1. Bi2La2Ca(100) surface [P4/mbm, no. 127]: DFT-r2SCAN specific surface energy 0.66 J/m^2
2. gadolinium aluminate perovskite(100) surface: DFT-r2SCAN specific surface energy 1.66 J/m^2
3. W2FeB2 [Immm]: DFT-r2SCAN E_f -0.36 eV per atom
4. IrIn5 [Pmma]: r²SCAN+rVV10 magnetization M 0.00 Bohr magnetons per atom